{"formula": "La2Lu3ZrGa4", "sg": "C222, No. 21", "xc": "DFT (LDA)", "remark": "doubtful: it includes the strain energy of another functional's geometry", "LaLu2Ga2–LaZr2Ga2 mixing energy (I4/mmm endmembers as reference) [meV atom⁻¹]": 16.21}